Simulation summary

Ti3MoRh2 in P4/mmm, (110) surface, 8.8 Å film by r²SCAN → γ_surf 2.24 J/m2
(110) Cr5V3 surface in P4/mmm, no. 123, 10.1 Å slab by HSE06 → near-Fermi-level density of states (DOS, window half-width ≈ 0.2 eV) 0.639 states/eV per atom
IrZnGa in P-62m, neutral Zn vacancy, 27-atom cell, from the pure elements by MACE-MPA-0 (machine-learned potential) → defect formation enthalpy ΔHf 1.26 eV
ZnCd2Mg2Te5 in I-4m2, no. 119 by MACE-MPA-0 (machine-learned potential) → arithmetic mean of the Voigt and Reuss shear moduli 13.29 GPa, E_VRH 35.48 GPa, c11 57.24 GPa, c12 18.40 GPa, c13 30.80 GPa, c33 48.47 GPa
SrAs3 in C2/m, Ge substituting for As (6-fold site), 8.33% Ge by HSE06 → near-Fermi-level density of states (DOS, window half-width ≈ 0.4 eV) 0.114 states/eV per atom
NiAsS in P213, no. 198, Va_{Ni}^{0}, 24-atom host supercell by BEEF-vdW → near-Fermi-level density of states (DOS, window half-width ≈ 0.4 eV) 0.429 states/eV per atom
Tl2HgSiSe4 in I-42m, neutral H interstitial, 32-atom cell, from the pure elements by r²SCAN → defect formation enthalpy ΔHf 1.25 eV
(11-20) MgO surface in P63mc, no. 186, 4.9 Å slab by HISS (remark: doubtful: it includes the strain energy of another functional's geometry) → γ_surf 1.51 J/m2 [experimental value: MgO (Fm-3m): surface energy = 1.2 J/m² (experimental)]
Hf3Zr2N5 in Cm by r2SCAN-L → near-Fermi-level density of states (DOS, window half-width ≈ 0.4 eV) 0.325 states/eV per atom
(001) AgBO2 surface in C2/c, no. 15, 11.4 Å slab by TASK → conduction band minimum below the vacuum level 3.27 eV
FeZn6 in Fm-3m, Ni substituting for Fe, 1 in 4 by PET-OMat-S (machine-learned potential) → substitutional energy -0.13 eV
Ba2Al3 in P-1, Zn substituting for Al (site 1 of 2), 1 in 18 by HSE06 → substitutional energy 0.11 eV
Sr5N2Se2 in C2/m, no. 12 by r2SCAN+D4 → calculated Eg 1.05 eV
ReCoSr2O6 in P21/c, no. 14, F_{O} (site 1 of 3), 1 out of 24 by r2SCAN+rVV10 (remark: not the ground state; doubtful) → net μ_spin per cell 9 μB, max. atomic spin moment ms 2.597 μB
(100) NiYP2 surface in I-4m2, no. 119, 3.8 Å slab by HSE06 → workfunction 4.06 eV
(10-10) Sn2GeSi surface in P-3m1, no. 164, d_slab = 11.0 Å, hydrogen termination by LDA → workfunction 4.28 eV
Ba3MoO6 in C2/m, (010) surface, 12.1 Å film by BEEF-vdW (remark: doubtful: the cells may differ in a second way, such as a distortion that only some of them made, so their differences needn't come from the stated change) → E_vac − E_VBM 4.87 eV
InB3P2As2 in Amm2, no. 38, Cd_{In}, x_Cd = 16.7% by PBEsol → near-Fermi-level density of states (DOS, window half-width ≈ 0.4 eV) 0.081 states/eV per atom
Mo13Nb3 in Pm-3m, no. 221, Va_{Nb}^{0}, 32-atom host supercell by r²SCAN → near-Fermi-level density of states (DOS, window half-width ≈ 0.4 eV) 0.624 states/eV per atom
SiGe4C3 in I-42m by LC-ωPBE → calculated Eg 5.62 eV
(100) beta-MoB surface, 4.7 Å slab by AM05 → near-Fermi-level density of states (DOS, window half-width ≈ 0.2 eV) 0.722 states/eV per atom
In3Ga2N5 in R3m, neutral N interstitial, 30-atom cell, from the pure elements by r²SCAN → defect formation enthalpy ΔHf 3.09 eV
(110) ZnHgO2 surface in I-42d, no. 122, 8.8 Å slab by r²SCAN → mean nearest-neighbor separation 1.937 Å, geometric slab thickness excluding atomic radii 8.382 Å, shortest interatomic distance 1.830 Å
MgCu5 in C2/m, (100) surface, 7.8 Å film by WC → near-Fermi-level density of states (DOS, window half-width ≈ 0.2 eV) 0.309 states/eV per atom
AlIn5N3As3 in Cm, no. 8, Va_{In}^{0} (site 2 of 5), 36-atom host supercell by r²SCAN → near-Fermi-level density of states (DOS, window half-width ≈ 0.4 eV) 0.211 states/eV per atom
ReMoS4 in Pm, no. 6, two-dimensional (2D) nanosheet, N = 2 layers by optPBE-vdW → conduction band minimum below the vacuum level 4.63 eV
La2Mg3Sr in P4/mmm, no. 123 by PET-OMat-S (machine-learned potential) → mean atomic volume 32.9 Å³ per atom
MgCuP in P63mc by PBEsol → conduction-band effective mass 0.34 mₑ
Ir2TaScCa in I-4m2, no. 119 by PBEsol → ΔHf -0.56 eV per atom
Ti5Mg in P-6m2, no. 187, Va_{Ti}^{0} (site 3 of 3), 24-atom supercell, Ti-rich conditions by LDA (remark: doubtful: it includes the strain energy of another functional's geometry) → defect formation enthalpy ΔHf 2.10 eV
(311) L12 Rh3V surface, 5.7 Å slab by r²SCAN → γ_surf 2.82 J/m2
NiAs-type CuSn in P63/mmc, no. 194, Sb_{Sn}, 1 out of 16 by r²SCAN → near-Fermi-level density of states (DOS, window half-width ≈ 0.4 eV) 0.311 states/eV per atom